Compound  Symmetry  System  Method  Remark  Result
amorphous HfO2 with 6.7 OH per nm², carrying the product of O-H* + MoO2Cl2 → O-MoO2Cl* + HCl  -  reaction MoO2Cl* + H2 → MoHOCl(OH)*, 1.19 nm² of surface per supercell  rev-vdW-DF2//r²SCAN+rVV10  not checked against measurements; a lower path may exist; one patch of a glass that a learned potential made  activation barrier (from the adsorbed state) 1.42 eV; transition-state energy (relative to the separated reactants) 1.32 eV
ZnInGaO4 (indium gallium zinc oxide)  R3m, #160  sodium at the zinc position (NaZn), ordered approximant, net defect charge -1 e, 1×10²⁶ defects/m³, e-ph scattering omitted  PBEsol (partly with r²SCAN force constants) + T-matrix and Boltzmann transport  the same calculation in r2SCAN missed its lab check on dopants that give free carriers; the change in the bonds probably reaches beyond the atoms calculated; the real, disordered material conducts heat much less well  mean phonon-defect scattering rate from the mass change alone (0.5 THz) 0.0023 ns⁻¹; mean phonon-defect scattering rate from the mass change alone (1 THz) 0.037 ns⁻¹; mean phonon-defect scattering rate from the mass change alone (1.5 THz) 0.19 ns⁻¹; mean phonon-defect scattering rate from the mass change alone (2 THz) 0.72 ns⁻¹; mean phonon-defect scattering rate from the mass change alone (3 THz) 9.1 ns⁻¹; mean phonon-defect scattering rate from the mass change alone (4 THz) 21 ns⁻¹